Computed values

SevenNet-0 (machine-learned potential) predicts that Ga5P2As3 in C2 has a cell volume per atom of 22 Å^3/atom.
r²SCAN predicts that the cesium lithium iodide CsLiI2 in P4/nmm (under uniaxial strain of -3% in the [001] direction) has a static dielectric constant of 8.